Relaxed structures from a DFT study of an ordered alloy with Ge on 1 of 16 Cu sites in Cu (Fm-3m); neutral Cu15Ge cell of symmetry Im-3m, in tension along [110]

They can include metastable forms, forms that only their symmetry keeps from distorting, and reference structures, such as a clean host or a free molecule. Many lattices were held, and may come from another functional.

The crystal with its guest (Cu15Ge), relaxed in r2SCAN with the lattice free:
{"group": "Im-3m", "cell": {"a": 7.192}, "sites": [["Cu", "6b", 0, 0, 0.5], ["Cu", "24h", 0, 0.2517, 0.2517], ["Ge", "2a", 0, 0, 0]]}

The crystal with its guest (Cu15Ge), relaxed in r2SCAN with its tensile strain held at 1% and its other strains free:
{"group": "Fmmm", "cell": {"a": 7.132, "b": 10.186, "c": 10.272}, "sites": [["Cu", "4a", 0, 0, 0], ["Cu", "8c", 0, 0.25, 0.25], ["Cu", "8h", 0, 0.2485, 0], ["Cu", "8i", 0, 0, 0.2482], ["Cu", "32p", 0.2482, 0.1258, 0.1259], ["Ge", "4b", 0, 0, 0.5]]}

The crystal with its guest (Cu15Ge), relaxed in r2SCAN with its tensile strain held at 2.5% and its other strains free:
{"group": "Fmmm", "cell": {"a": 7.038, "b": 10.21, "c": 10.425}, "sites": [["Cu", "4a", 0, 0, 0], ["Cu", "8c", 0, 0.25, 0.25], ["Cu", "8h", 0, 0.2487, 0], ["Cu", "8i", 0, 0, 0.2482], ["Cu", "32p", 0.248, 0.1258, 0.126], ["Ge", "4b", 0, 0, 0.5]]}

The crystal with its guest (Cu15Ge), relaxed in r2SCAN with its tensile strain held at 5% and its other strains free:
{"group": "Fmmm", "cell": {"a": 6.866, "b": 10.263, "c": 10.679}, "sites": [["Cu", "4a", 0, 0, 0], ["Cu", "8c", 0, 0.25, 0.25], ["Cu", "8h", 0, 0.2491, 0], ["Cu", "8i", 0, 0, 0.2482], ["Cu", "32p", 0.2478, 0.1257, 0.1261], ["Ge", "4b", 0, 0, 0.5]]}

The crystal with its guest (Cu15Ge), relaxed in r2SCAN with its tensile strain held at 6.25% and its other strains free:
{"group": "Fmmm", "cell": {"a": 6.774, "b": 10.298, "c": 10.806}, "sites": [["Cu", "4a", 0, 0, 0], ["Cu", "8c", 0, 0.25, 0.25], ["Cu", "8h", 0, 0.2493, 0], ["Cu", "8i", 0, 0, 0.2483], ["Cu", "32p", 0.2478, 0.1257, 0.1262], ["Ge", "4b", 0, 0, 0.5]]}

The crystal with its guest (Cu15Ge), relaxed in r2SCAN with its tensile strain held at 10% and its other strains free:
{"group": "Fmmm", "cell": {"a": 6.438, "b": 10.465, "c": 11.188}, "sites": [["Cu", "4a", 0, 0, 0], ["Cu", "8c", 0, 0.25, 0.25], ["Cu", "8h", 0, 0.2495, 0], ["Cu", "8i", 0, 0, 0.2488], ["Cu", "32p", 0.2475, 0.1257, 0.1261], ["Ge", "4b", 0, 0, 0.5]]}

The crystal with its guest (Cu15Ge), relaxed in r2SCAN with its tensile strain held at 8.75% and its other strains free:
{"group": "Fmmm", "cell": {"a": 6.562, "b": 10.395, "c": 11.061}, "sites": [["Cu", "4a", 0, 0, 0], ["Cu", "8c", 0, 0.25, 0.25], ["Cu", "8h", 0, 0.2494, 0], ["Cu", "8i", 0, 0, 0.2486], ["Cu", "32p", 0.2476, 0.1257, 0.1261], ["Ge", "4b", 0, 0, 0.5]]}

The crystal with its guest (Cu15Ge), relaxed in r2SCAN with its tensile strain held at 8.12% and its other strains free:
{"group": "Fmmm", "cell": {"a": 6.623, "b": 10.364, "c": 10.996}, "sites": [["Cu", "4a", 0, 0, 0], ["Cu", "8c", 0, 0.25, 0.25], ["Cu", "8h", 0, 0.2494, 0], ["Cu", "8i", 0, 0, 0.2485], ["Cu", "32p", 0.2477, 0.1257, 0.1261], ["Ge", "4b", 0, 0, 0.5]]}

The crystal with its guest (Cu15Ge), relaxed in r2SCAN with its tensile strain held at 7.5% and its other strains free:
{"group": "Fmmm", "cell": {"a": 6.675, "b": 10.34, "c": 10.933}, "sites": [["Cu", "4a", 0, 0, 0], ["Cu", "8c", 0, 0.25, 0.25], ["Cu", "8h", 0, 0.2494, 0], ["Cu", "8i", 0, 0, 0.2485], ["Cu", "32p", 0.2476, 0.1257, 0.1262], ["Ge", "4b", 0, 0, 0.5]]}

The crystal with its guest (Cu15Ge), relaxed in PBEsol with the lattice free:
{"group": "Im-3m", "cell": {"a": 7.171}, "sites": [["Cu", "6b", 0, 0, 0.5], ["Cu", "24h", 0, 0.2517, 0.2517], ["Ge", "2a", 0, 0, 0]]}

The crystal with its guest (Cu15Ge), relaxed in PBEsol with its tensile strain held at 1% and its other strains free:
{"group": "Fmmm", "cell": {"a": 7.112, "b": 10.15, "c": 10.243}, "sites": [["Cu", "4b", 0, 0, 0.5], ["Cu", "8c", 0, 0.25, 0.25], ["Cu", "8h", 0, 0.2485, 0.5], ["Cu", "8i", 0, 0, 0.2518], ["Cu", "32p", 0.2483, 0.1258, 0.3741], ["Ge", "4a", 0, 0, 0]]}

The crystal with its guest (Cu15Ge), relaxed in PBEsol with its tensile strain held at 2.5% and its other strains free:
{"group": "Fmmm", "cell": {"a": 7.02, "b": 10.173, "c": 10.395}, "sites": [["Cu", "4b", 0, 0, 0.5], ["Cu", "8c", 0, 0.25, 0.25], ["Cu", "8h", 0, 0.2487, 0.5], ["Cu", "8i", 0, 0, 0.2519], ["Cu", "32p", 0.2482, 0.1258, 0.374], ["Ge", "4a", 0, 0, 0]]}

The crystal with its guest (Cu15Ge), relaxed in PBEsol with its tensile strain held at 5% and its other strains free:
{"group": "Fmmm", "cell": {"a": 6.857, "b": 10.216, "c": 10.648}, "sites": [["Cu", "4b", 0, 0, 0.5], ["Cu", "8c", 0, 0.25, 0.25], ["Cu", "8h", 0, 0.2489, 0.5], ["Cu", "8i", 0, 0, 0.252], ["Cu", "32p", 0.2482, 0.1257, 0.3739], ["Ge", "4a", 0, 0, 0]]}

The crystal with its guest (Cu15Ge), relaxed in PBEsol with its tensile strain held at 6.25% and its other strains free:
{"group": "Fmmm", "cell": {"a": 6.766, "b": 10.25, "c": 10.775}, "sites": [["Cu", "4b", 0, 0, 0.5], ["Cu", "8c", 0, 0.25, 0.25], ["Cu", "8h", 0, 0.249, 0.5], ["Cu", "8i", 0, 0, 0.252], ["Cu", "32p", 0.2481, 0.1257, 0.3739], ["Ge", "4a", 0, 0, 0]]}

The crystal with its guest (Cu15Ge), relaxed in PBEsol with its tensile strain held at 10% and its other strains free:
{"group": "Fmmm", "cell": {"a": 6.446, "b": 10.391, "c": 11.155}, "sites": [["Cu", "4b", 0, 0, 0.5], ["Cu", "8c", 0, 0.25, 0.25], ["Cu", "8h", 0, 0.2491, 0.5], ["Cu", "8i", 0, 0, 0.2517], ["Cu", "32p", 0.2481, 0.1257, 0.3738], ["Ge", "4a", 0, 0, 0]]}

The crystal with its guest (Cu15Ge), relaxed in PBEsol with its tensile strain held at 8.75% and its other strains free:
{"group": "Fmmm", "cell": {"a": 6.559, "b": 10.336, "c": 11.028}, "sites": [["Cu", "4b", 0, 0, 0.5], ["Cu", "8c", 0, 0.25, 0.25], ["Cu", "8h", 0, 0.2491, 0.5], ["Cu", "8i", 0, 0, 0.2518], ["Cu", "32p", 0.2481, 0.1257, 0.3738], ["Ge", "4a", 0, 0, 0]]}

The crystal with its guest (Cu15Ge), relaxed in PBEsol with its tensile strain held at 8.12% and its other strains free:
{"group": "Fmmm", "cell": {"a": 6.617, "b": 10.31, "c": 10.965}, "sites": [["Cu", "4b", 0, 0, 0.5], ["Cu", "8c", 0, 0.25, 0.25], ["Cu", "8h", 0, 0.2491, 0.5], ["Cu", "8i", 0, 0, 0.2519], ["Cu", "32p", 0.2481, 0.1257, 0.3738], ["Ge", "4a", 0, 0, 0]]}

The crystal with its guest (Cu15Ge), relaxed in PBEsol with its tensile strain held at 7.5% and its other strains free:
{"group": "Fmmm", "cell": {"a": 6.67, "b": 10.287, "c": 10.902}, "sites": [["Cu", "4b", 0, 0, 0.5], ["Cu", "8c", 0, 0.25, 0.25], ["Cu", "8h", 0, 0.2491, 0.5], ["Cu", "8i", 0, 0, 0.2519], ["Cu", "32p", 0.2481, 0.1257, 0.3738], ["Ge", "4a", 0, 0, 0]]}

The crystal with its guest (Cu15Ge), relaxed in PBEsol with its tensile strain held at 7.11% and its other strains free:
{"group": "Fmmm", "cell": {"a": 6.699, "b": 10.276, "c": 10.862}, "sites": [["Cu", "4b", 0, 0, 0.5], ["Cu", "8c", 0, 0.25, 0.25], ["Cu", "8h", 0, 0.2491, 0.5], ["Cu", "8i", 0, 0, 0.252], ["Cu", "32p", 0.2481, 0.1257, 0.3739], ["Ge", "4a", 0, 0, 0]]}

The crystal with its guest (Cu15Ge), relaxed in RPBE with the lattice free:
{"group": "Im-3m", "cell": {"a": 7.388}, "sites": [["Cu", "6b", 0, 0, 0.5], ["Cu", "24h", 0, 0.2517, 0.2517], ["Ge", "2a", 0, 0, 0]]}

The crystal with its guest (Cu15Ge), relaxed in RPBE with its tensile strain held at 1% and its other strains free:
{"group": "Fmmm", "cell": {"a": 7.332, "b": 10.461, "c": 10.553}, "sites": [["Cu", "4b", 0, 0, 0.5], ["Cu", "8c", 0, 0.25, 0.25], ["Cu", "8h", 0, 0.2485, 0.5], ["Cu", "8i", 0, 0, 0.2518], ["Cu", "32p", 0.2483, 0.1258, 0.3741], ["Ge", "4a", 0, 0, 0]]}

The crystal with its guest (Cu15Ge), relaxed in RPBE with its tensile strain held at 2.5% and its other strains free:
{"group": "Fmmm", "cell": {"a": 7.24, "b": 10.482, "c": 10.71}, "sites": [["Cu", "4b", 0, 0, 0.5], ["Cu", "8c", 0, 0.25, 0.25], ["Cu", "8h", 0, 0.2486, 0.5], ["Cu", "8i", 0, 0, 0.2521], ["Cu", "32p", 0.2483, 0.1258, 0.374], ["Ge", "4a", 0, 0, 0]]}

The crystal with its guest (Cu15Ge), relaxed in RPBE with its tensile strain held at 5% and its other strains free:
{"group": "Fmmm", "cell": {"a": 7.078, "b": 10.525, "c": 10.971}, "sites": [["Cu", "4b", 0, 0, 0.5], ["Cu", "8c", 0, 0.25, 0.25], ["Cu", "8h", 0, 0.2488, 0.5], ["Cu", "8i", 0, 0, 0.2523], ["Cu", "32p", 0.2483, 0.1257, 0.3739], ["Ge", "4a", 0, 0, 0]]}

The crystal with its guest (Cu15Ge), relaxed in RPBE with its tensile strain held at 10% and its other strains free:
{"group": "Fmmm", "cell": {"a": 6.656, "b": 10.699, "c": 11.494}, "sites": [["Cu", "4b", 0, 0, 0.5], ["Cu", "8c", 0, 0.25, 0.25], ["Cu", "8h", 0, 0.2489, 0.5], ["Cu", "8i", 0, 0, 0.2521], ["Cu", "32p", 0.2483, 0.1256, 0.3739], ["Ge", "4a", 0, 0, 0]]}

The crystal with its guest (Cu15Ge), relaxed in RPBE with its tensile strain held at 6.25% and its other strains free:
{"group": "Fmmm", "cell": {"a": 6.983, "b": 10.552, "c": 11.102}, "sites": [["Cu", "4b", 0, 0, 0.5], ["Cu", "8c", 0, 0.25, 0.25], ["Cu", "8h", 0, 0.2489, 0.5], ["Cu", "8i", 0, 0, 0.2523], ["Cu", "32p", 0.2483, 0.1257, 0.3739], ["Ge", "4a", 0, 0, 0]]}

The crystal with its guest (Cu15Ge), relaxed in RPBE with its tensile strain held at 8.75% and its other strains free:
{"group": "Fmmm", "cell": {"a": 6.79, "b": 10.629, "c": 11.363}, "sites": [["Cu", "4b", 0, 0, 0.5], ["Cu", "8c", 0, 0.25, 0.25], ["Cu", "8h", 0, 0.249, 0.5], ["Cu", "8i", 0, 0, 0.2524], ["Cu", "32p", 0.2483, 0.1256, 0.3738], ["Ge", "4a", 0, 0, 0]]}

The crystal with its guest (Cu15Ge), relaxed in RPBE with its tensile strain held at 7.5% and its other strains free:
{"group": "Fmmm", "cell": {"a": 6.897, "b": 10.578, "c": 11.233}, "sites": [["Cu", "4b", 0, 0, 0.5], ["Cu", "8c", 0, 0.25, 0.25], ["Cu", "8h", 0, 0.2491, 0.5], ["Cu", "8i", 0, 0, 0.2524], ["Cu", "32p", 0.2483, 0.1257, 0.3738], ["Ge", "4a", 0, 0, 0]]}

The crystal with its guest (Cu15Ge), relaxed in RPBE with its tensile strain held at 8.12% and its other strains free:
{"group": "Fmmm", "cell": {"a": 6.845, "b": 10.603, "c": 11.297}, "sites": [["Cu", "4b", 0, 0, 0.5], ["Cu", "8c", 0, 0.25, 0.25], ["Cu", "8h", 0, 0.249, 0.5], ["Cu", "8i", 0, 0, 0.2524], ["Cu", "32p", 0.2484, 0.1256, 0.3738], ["Ge", "4a", 0, 0, 0]]}
